First-principles data

Q: What does LAK on r²SCAN geometries give for a Ga atom (bonded to 4 O; 3.73 Å from the defect) at an O vacancy holding two H (charge +2; as one H on metal and a hydroxyl; the missing O was bonded to 2 In and 1 Ga; nearest metals Ga at 1.9 Å, In at 2.2 Å, In at 2.2 Å, In at 3.4 Å and In at 3.7 Å) in amorphous indium-gallium oxide (2:1 In:Ga) (remark: such values missed their lab check; a learned potential made the glass)?
A: The ⁷¹Ga quadrupolar coupling constant C_Q is 13.1 MHz.

Q: What does PBEsol give for (Zn, Zr) co-doped layered hexagonal GaN with 8.33% Zn and 8.33% Zr on the cation sites, layers held flat (epitaxially strained to the (0001) plane of the wurtzite phase at 0% biaxial strain, single Ga40Zn4Zr4N48 SQS) (remark: the same calculation in HSE06 missed its lab check)?
A: The calculated bandgap energy (counting any defect levels) is 1.5 eV.

Q: What does transition-state theory with Eckart tunneling on PBE0-D3(BJ)//ωB97X-D3(BJ) give for the gas-phase ligand exchange MoO2Br2 + CH3C(O)OH → MoO2(CH3C(O)O)Br + HBr (remark: the same calculation in ωB97M-V missed its lab check on rates)?
A: The log10 k_HPL at 100 °C (k in cm³/molecule/s) is -19.7, the log10 k_HPL at 200 °C (k in cm³/molecule/s) is -18.7, the log10 k_HPL at 300 °C (k in cm³/molecule/s) is -18.1 and the log10 k_HPL at 400 °C (k in cm³/molecule/s) is -17.6.

Q: What does binary-encounter-Bethe (BEB) theory on G0W0 levels//ωB97X-D3(BJ) give for gaseous AsH(OMe) (name: hydrido(methoxo)arsenic) (remark: this method missed its lab check)?
A: The peak electron-impact TICS is 9.17 Å².

Q: What does r²SCAN+rVV10 give for the reaction In* + PEt3(g) → In(PEt3)* at a top In atom (originally bonded to 3 O and 3 F) on F-terminated bixbyite In2O3(111) (3.4 F nm⁻²) (A = 1.78 nm² per surface cell) (remark: not checked against measurements; a state may be metastable)?
A: The reaction energy of the ligand uptake step is -1.34 eV.

Task: estimate the PBEsol on rescaled r²SCAN geometries result for the bound B–vacancy pair, with the vacancy on the C site, in zirconium carbide (#225) (remark: not checked against measurements).
Answer: log10 of the vacancy-to-host-atom ratio at which half of the boron is trapped at 100 °C -30.7, log10 of the vacancy-to-host-atom ratio at which half of the boron is trapped at 400 °C -16.8 and log10 of the vacancy-to-host-atom ratio at which half of the boron is trapped at 800 °C -10.4

Task: estimate the LAK on r²SCAN geometries result for diamond (Fd-3m) with As on 1.56% of the C sites (2.8×10²¹ cm⁻³) (periodic array of neutral dopants, at the undoped r2SCAN lattice, no spin-orbit coupling) (remark: not checked against measurements).
Answer: Fermi-surface band velocity as a fraction of the undoped band's, corrected for folding by the dopant superlattice 0.95, Bloch spectral weight of the unfolded band at the Fermi level EF 94 %, As contribution to the band at the Fermi level 8.5 % and replaced-atom character of the undoped band at the Fermi surface 1.6 %

Task: estimate the r²SCAN+rVV10 on rev-vdW-DF2 geometries result for an ordered monolayer of the phosphonic acid C18H39O3P (R-PO(OH)2 → RPO3H* + ½ H2, R = octadecyl) on pristine (001) surface of β-Mo2N (molecules packed at 3.69 per nm², 2 to a cell) (remark: not checked against measurements; r2SCAN+rVV10's magnetism here may be an artefact; the uncoated surface has a lower, rebuilt form; protons moved, so the layer isn't quite the equation's product).
Answer: average reaction energy per adsorbate (uncoated surface and gas as reference, negative = favourable) -4.84 eV

Task: estimate the PBEsol on HSE06 geometries result for a carbon–boron defect pair (C_N–B_Al) in wurtzite aluminum nitride (charge +2, spin 1/2, about Cs symmetry, nucleus: N with 4 Al at 1.86 to 1.93 Å, 3.32 Å from the atom with the most spin, mean of 2 alike) (remark: the sign means little, as η is near 1).
Answer: ¹⁴N nuclear quadrupole coupling constant 0.45 MHz

Task: estimate the r²SCAN+rVV10 result for a single Ti adatom at an A step (with a square microfacet) of Mg(0001) (remark: this method missed its lab check on metal adatoms; one such structure, met by chance).
Answer: atomic adsorption energy with respect to the isolated atom, once incorporated into or reconstructing the surface -3.301 eV

Task: estimate the r²SCAN with semicore states result for an O atom (bonded to 4 Zn at 1.91 to 1.97 Å) in amorphous indium-zinc oxide (1:2 In:Zn) (defect-free, melt-quenched sample 3) (remark: such values missed their lab check; a learned potential made the glass).
Answer: NQCC C_Q for ¹⁷O -1.76 MHz

Task: estimate the r2SCAN result for a Ga atom (bonded to 4 O; 3.43 Å from the defect) at an O vacancy (charge +2; the missing O was bonded to 2 In and 2 Ga; nearest metals Ga at 2.3 Å, In at 2.3 Å, Ga at 2.4 Å, In at 2.6 Å and Ga at 3.4 Å) in amorphous indium-gallium oxide (3:1 In:Ga) (remark: such values missed their lab check; a learned potential made the glass; includes a lasting rearrangement of the glass).
Answer: ⁷¹Ga quadrupolar coupling constant C_Q 17.8 MHz and electric field gradient asymmetry parameter 0.38

Q: What does PBEsol on r²SCAN+rVV10 geometries give for the Pt(111)/w-Al0.67Sc0.33N(0001)/Pt(111) capacitor in short circuit (8 cation planes, ordered alloy with zigzag chains of the minority cation, fcc Pt strained to the film, abrupt single-domain model, all outermost cations at the top interface replaced by Ga, polarization pointing away from the top interface) (remark: not checked against measurements)?
A: The E⊥ in the film (normal to the film plane, negative if opposing P) is 3.1 MV/cm.

Q: What does r2SCAN give for AgInP2Se6 monolayer, CuInP2S6 structure type (P down, relaxed from a polar starting geometry) (remark: not checked against measurements; it has no polar well)?
A: The a-axis lattice constant is 6.526 Å, the thickness d (outermost atomic plane to outermost atomic plane) is 3.53 Å and the out-of-plane electrostatic potential difference Δφ, vacuum above minus below is 0.001 V.

Q: What does LDA give for wurtzite GaN alloyed with Mg and Hf at 8.33% and 8.33% of the cation sites, respectively (Ga40Mg4Hf4N48 SQS (one configuration), (0001) film strained biaxially by 0%, homogeneous +P to -P or reverse switching through the layered hexagonal structure) (remark: not checked against measurements)?
A: The polarization switching barrier is 437.2 meV per formula unit, the relative energy of the reversed state (initial state = 0, dopants not redistributed) is 3.3 meV per formula unit and the Ps = ΔP/2 along the c axis is 128.9 μC/cm².

Task: estimate the r²SCAN+rVV10 result for an unsupported 6-cation-layer (001) slab cleaved from ferroelectric o-HfO2 (Pca21) (polar axis [001], (1×2) surface cell of 52 Å² with 2 × (OH⁻ adsorbed on the P+ surface, H⁺ on the P− surface) and 1 Be_Hf + 1 V_O, dopants at the slab center) (remark: not checked against measurements; includes a rearrangement of a face; sensitive to the arrangement of H; its sign can depend on which middle layer the dopants took).
Answer: vacuum-level offset of the doped film minus that of the undoped film (positively polarized surface relative to negatively polarized surface) -1.70 eV

Q: What does HSE06-D3(BJ)//r²SCAN+rVV10 give for the reaction Zn* + 2 F* + CH4(g) → Zn vacancy + ZnF(CH3)(g) + HF(g) at a top Zn atom (originally bonded to 5 F) on ZnF2(101) (1.32 nm² cell) (remark: r2SCAN+rVV10 missed its lab check on which materials etch)?
A: The overall reaction energy, normalised to the number of atoms removed is 4.04 eV.

Task: estimate the LC-ωPBE-D3(BJ)/SMD//B3LYP-D4 result for the aqueous cleavage of the Si-Si bond of Si(OH)3-SiF3 (a cluster model of silicon) by water (3 further explicit waters, in pure water, associative path) (remark: this method missed its lab check).
Answer: Gibbs free energy of association of the separated reactants into the reactant complex at 25 °C 5.2 kJ mol⁻¹, Gibbs free energy of the first transition state (Si-O bond formation) relative to the separated reactants at 25 °C 35.6 kJ mol⁻¹, relative Gibbs energy of intermediate 1 (adduct, 25 °C, separated reactants = 0) 32.1 kJ mol⁻¹, ΔG(separated reactants → TS2) at 25 °C (H transfer with Si–Si bond breaking) 65.6 kJ mol⁻¹, Gibbs free energy change at 25 °C from the separated reactants to the second intermediate, with the bond broken and a new group bonded to the central atom 32.1 kJ mol⁻¹ and G_rel of the 3rd TS (H transfer, T = 25 °C, zero at separated reactants) 26.3 kJ mol⁻¹

Task: estimate the ωB97X-D3(BJ) result for the gas-phase reaction Hf(N(CH3)2)3Cp + SiH3NHSiH3 → Hf(N(SiH3)2)(N(CH3)2)3 + CpH (second reactant: a molecular model of an imide bridge; surface modeled: silicon nitride).
Answer: ΔrS(298 K, 1 bar) 8.8 J/(mol K)

Task: estimate the r²SCAN+rVV10 result for the reaction S-S + HBr → S-Br + H-S of one molecule with one S-S bond in amorphous GeS2 (at one 2.06 Å bond picked for a low transition state, with the attacked S bonded to 1 S and 1 Ge, and the leaving S to 2 S at an angle of 107° to the bond, at the transition state) (remark: a learned potential made the glass; the highest of 3 saddles; a higher saddle may lie on the way).
Answer: imaginary wavenumber ν̃‡ with the spectator glass atoms fixed 413 1/cm, distance between the attacked and leaving S atoms 2.08 Å, S···Br separation of the attacked centre and the guest molecule's Br 3.64 Å, separation between the incoming molecule's Br and the transferred H 2.35 Å and separation between the departing sulfur and the hydrogen being transferred 1.39 Å

Q: What does optB88-vdW//rev-vdW-DF2 give for the reaction Ni(Cp)* → Ni(cyclo[CCHCHCHCH])* + H* on Al-terminated Ni2Al3(10-11) (remark: the same calculation in rev-vdW-DF2 missed its lab check)?
A: The activation energy from the adsorbed reactant is 1.60 eV.

Q: What does r2SCAN give for an O atom (bonded to 3 Ga; to 4 Ga without the defect; 3.39 Å from the defect) at an O vacancy (charge 0; the missing O was bonded to 2 Ga; nearest metals Ga at 1.4 Å, Ga at 1.6 Å, Ga at 2.7 Å, Ga at 3.6 Å and Ga at 3.6 Å) in amorphous Ga2O3 (remark: not checked against measurements; a learned potential made the glass; with the core hole its sign may differ)?
A: The O 1s BE shift (initial state only) vs. mean O BE of the defect-free film is -0.47 eV and the initial-state chemical shift of the O 1s XPS binding energy from the same atom's defect-free value is -0.22 eV.

Task: estimate the r²SCAN+rVV10 result for the etch step (*O)3SiCl + H2O(g) → (*O)2SiCl(OH) + *OH (H2O breaking the Si-O back bond) on SiO2(101) (α-cristobalite, 4.9 Cl/nm²) (1.63 nm² slab model).
Answer: length of the newly formed Si–O bond in the product 1.63 Å and length of the newly formed O–H bond in the product 0.98 Å

Task: estimate the rev-vdW-DF2 result for the dissociation of Ti(CH3)Cl* into TiCl* and CH3* on the Al-terminated Al3Ti(110) slab precovered by Al(CH3) at 5.7 per nm² (lateral cell area: 1.4 nm²) (remark: this method missed its lab check on clean surfaces' barriers; the layer rearranges into a lower form than its reference; the layer has a lower arrangement that the search missed; the saddle has no imaginary mode on a rigid slab; the search may have missed a lower arrangement of the layer).
Answer: Ea,rev (from separately adsorbed products) 0.79 eV

Q: What does r2SCAN give for an O atom (bonded to 2 Ga; to 3 Ga without the defect; 3.03 Å from the defect) at interstitial H (charge -1; as H on metal; nearest metals Ga at 1.5 Å, Ga at 2.4 Å, Ga at 2.8 Å, Ga at 3.1 Å and Ga at 3.3 Å) in amorphous In-Ga-Zn oxide (In:Ga:Zn = 2:3:1) (remark: not checked against measurements; a learned potential made the glass; usually not the lowest form at this charge; includes a lasting rearrangement of the glass; without the cell's charged background, about 0.2 eV higher per unit of positive charge; with the core hole its sign may differ)?
A: The O 1s BE shift (initial state only) vs. mean O BE of the defect-free film is -0.43 eV and the initial-state chemical shift of the O 1s XPS binding energy from the same atom's defect-free value is -0.64 eV.

Task: estimate the LDA result for zinc blende Al0.75Sc0.25N with Zn on 4.17% of the cation sites and Zr on 4.17% of the cation sites (stress-free, one quasi-random Al32Sc12Zr2Zn2N48 cell) (remark: not checked against measurements).
Answer: a lattice parameter 4.489 Å

Task: estimate the r²SCAN+rVV10 result for a neutral N atom on Si's site in H-covered Si(001)-2×1, strained by +3.0% in its plane (lateral cell area of 2.51 nm²) (remark: includes a rearrangement of the surface).
Answer: average N–host bond length in the topmost atomic layer 2.01 Å, mean N–host bond distance at a third-layer site beneath a dimer row 1.83 Å, mean nearest-neighbour N–host distance in the fourth atomic layer, between dimer rows 1.86 Å and average length of the N–host bonds in the fourth atomic layer, directly beneath a dimer row 1.85 Å

Q: What does r2SCAN give for selenium at the Σ5 (210)[001] symmetric tilt grain boundary in bcc molybdenum (ground-state solute position, one solute per 0.89 nm² of boundary)?
A: The shortest Se-Mo distance from the solute is 2.54 Å, the Bader charge of the selenium solute is -1.00 e and the volume of the Voronoi polyhedron around the Se solute is 14.9 Å^3.

Task: estimate the r2SCAN result for an O atom (bonded to 1 In and 2 Zn; 3.27 Å from the defect) at an O vacancy holding two H (charge +2; as one H on metal and a hydroxyl; the missing O was bonded to 3 In and 1 Zn; nearest metals In at 2.1 Å, In at 2.1 Å, Zn at 2.5 Å, In at 2.6 Å and Zn at 3.2 Å) in amorphous In-Ga-Zn oxide (In:Ga:Zn = 2:1:3) (remark: not checked against measurements; a learned potential made the glass; without the cell's charged background, about 0.2 eV higher per unit of positive charge; with the core hole its sign may differ).
Answer: O 1s BE shift (initial state only) vs. mean O BE of the defect-free film -0.20 eV and initial-state chemical shift of the O 1s XPS binding energy from the same atom's defect-free value 0.21 eV

Task: estimate the DD-r²SCAN result for carbon incorporated on the oxygen sublattice in HZO (#7) (O site, 2 Hf + 2 Zr neighbours at a mean 2.19 Å, net moment 0 μB at charge +2 and 1 μB at charge +1, metastable form at charge +1) (remark: it has rearranged away from the named sites; one charge is never the lowest (negative U)).
Answer: (2+/+) CTL above the VBM 4.75 eV and (2+/+) CTL below the CBM 1.58 eV

Q: What does RPBE//rev-vdW-DF2 give for the reaction SiH4* + Cl* → SiH3* + HCl* on Ru/Si-terminated CsCl-type RuSi(110) precovered with 7.2 Cl per nm² (lateral cell area: 0.97 nm²) (remark: the surface itself rearranges; the layer rearranges into a higher form than its reference, and a lower one may exist; it binds differently on the clean surface; the clean surface's value is doubtful)?
A: The coverage-induced shift of the transition-state energy from its clean-surface value, both relative to the gas phase is 1.75 eV.

Task: estimate the r²SCAN+rVV10 result for a SrZrO3/BaZrO3 superlattice (perovskite structure, (111) orientation) (space group P21, fully relaxed cell, 3/1 cation-plane repeat) (remark: not checked against measurements).
Answer: O character of the VBM 0.96, Zr-projected weight of the conduction band edge 0.86, O-projected weight of the conduction band edge 0.07 and Sr-projected weight of the conduction band edge 0.06